BiClSe (space group P2_1/m)
functional: rev-vdW-DF2
density ρ: 5.995 g/cm³
average nearest-neighbour interatomic distance: 2.883 Å
a-axis length: 6.042 Å
cell length b: 4.117 Å
c: 7.203 Å
β (conventional cell): 90.46 deg

CuO2Tl (space group P6_3/mmc)
functional: GGA-PBEsol
density ρ: 8.169 g/cm³
average nearest-neighbour interatomic distance: 1.923 Å
a-axis length: 3.476 Å
c: 11.65 Å
mean distance d_avg of the 6 nearest atoms from the Tl site: 2.296 Å

Ga3Pt2Y2 (space group C2/m)
functional: r²SCAN
density ρ: 9.731 g/cm³
average nearest-neighbour interatomic distance: 2.714 Å
a-axis length: 10.11 Å
cell length b: 4.299 Å
c: 6.658 Å
β (conventional cell): 113.6 deg

Pd4PtS (space group C2/m)
functional: GGA-PBEsol
density ρ: 12.50 g/cm³
average nearest-neighbour interatomic distance: 2.443 Å
a-axis length: 8.920 Å
cell length b: 4.240 Å
c: 5.369 Å
β (conventional cell): 121.3 deg

AlTa3 (space group P4/mmm)
functional: r²SCAN
density ρ: 13.62 g/cm³
average nearest-neighbour interatomic distance: 2.826 Å
a-axis length: 3.390 Å
c: 6.047 Å
first-shell ⟨d⟩ at the Ta site: 2.849 Å

AgCu3In2Ni2 (space group R3m)
functional: r²SCAN
density ρ: 9.465 g/cm³
average nearest-neighbour interatomic distance: 2.568 Å
a-axis length: 4.301 Å
c: 21.21 Å
mean distance d_avg of the 8 nearest atoms from the Cu site: 2.623 Å

Mo2Sn2Te10V (space group P-3m1)
functional: rVV10
density ρ: 6.717 g/cm³
average nearest-neighbour interatomic distance: 2.877 Å
a-axis length: 3.888 Å
c: 33.17 Å
mean distance d_avg of the 3 nearest atoms from the Te site: 2.878 Å

BGa3P4 (space group I-42m), I-42m ordered phase
functional: r²SCAN
density ρ: 4.019 g/cm³
average nearest-neighbour interatomic distance: 2.148 Å
a-axis length: 5.227 Å
c: 20.80 Å

C2H10N2OSe3W (space group P2_1/c)
functional: HSE06+D3
density ρ: 3.494 g/cm³
average nearest-neighbour interatomic distance: 1.329 Å
a-axis length: 8.901 Å
cell length b: 10.92 Å
c: 13.11 Å
β (conventional cell): 131.9 deg

C2H4N2Te2 (space group P2_1/c)
functional: r2SCAN+D3(BJ)
density ρ: 3.239 g/cm³
average nearest-neighbour interatomic distance: 1.250 Å
a-axis length: 4.382 Å
cell length b: 8.926 Å
c: 8.581 Å
β (conventional cell): 108.1 deg

NbO4Zr (space group I-4m2)
functional: r²SCAN
density ρ: 4.985 g/cm³
average nearest-neighbour interatomic distance: 2.054 Å
a-axis length: 3.996 Å
c: 10.35 Å
mean distance d_avg of the 6 nearest atoms from the Zr site: 2.098 Å

CsMg4SbAs2 (space group P4/mmm)
functional: HSE
density ρ: 3.595 g/cm³
average nearest-neighbour interatomic distance: 2.845 Å
a-axis length: 4.559 Å
c: 11.15 Å
mean distance d_avg of the 4 nearest atoms from the As site: 2.633 Å

Ga5Sn3 (space group P4/mmm)
functional: r²SCAN
density ρ: 6.813 g/cm³
average nearest-neighbour interatomic distance: 2.979 Å
mean distance d_avg of the 12 nearest atoms from the Ga site: 3.109 Å

Ca2SnI6 (space group R-3m)
functional: r2SCAN+rVV10
density ρ: 4.358 g/cm³
average nearest-neighbour interatomic distance: 3.153 Å
a-axis length: 4.479 Å
c: 63.20 Å
mean distance d_avg of the 6 nearest atoms from the Ca site: 3.136 Å

InNi8CuSn2 (space group P3m1)
functional: r²SCAN
density ρ: 9.616 g/cm³
average nearest-neighbour interatomic distance: 2.530 Å
a-axis length: 4.162 Å
c: 10.19 Å
mean distance d_avg of the 8 nearest atoms from the In site: 2.546 Å

Ga2AlP3 (space group Cm), Cm order with 50% unlike pairs
functional: r²SCAN
density ρ: 3.531 g/cm³
average nearest-neighbour interatomic distance: 2.360 Å
a-axis length: 14.32 Å
cell length b: 3.849 Å
c: 9.198 Å
β (conventional cell): 105.9 deg